First-principles data

According to MACE-MPA-0 (machine-learned potential), ordered Ga$_{0.25}$Al$_{0.75}$P$_{0.75}$As$_{0.25}$ [R3m] (+1.2% strain applied along the [0001] axis) has a volume of 21.5 Å³ per atom.

At the Stillinger-Weber (force field) level, ordered CdSe$_{0.5}$Te$_{0.5}$ [R3m] shows a volume of 30.7 Å³ per atom.

According to DFT-r2SCAN, ordered Cd$_{0.5}$Zn$_{0.5}$Se [Cm] has a volume of 25.7 Å³ per atom.

At the WC level, TiPtSi2 [P21/m] (+2.25% biaxial strain in the (001) plane) shows a volume of 15.9 Å³ per atom.

According to DFT-PBE, PtNiSi2 [Pmn21] (+0.8% biaxial strain in the (100) plane) has a volume of 14.0 Å³ per atom.

At the PET-OMAD-S (machine-learned potential) level, WMoSe6 [P4/mmm] (at 4 GPa) shows a volume of 27.8 Å³ per atom.

At the DFT (LDA) level, ordered Si$_{0.5}$Ge$_{2.5}$N$_{4}$ [Pm] shows a volume of 11.9 Å³ per atom.

At the PBE+D3(BJ) level, Ti$_{2}$P$_{2}$As$_{3}$I$_{3}$ [Cm] shows a volume of 24.3 Å³ per atom.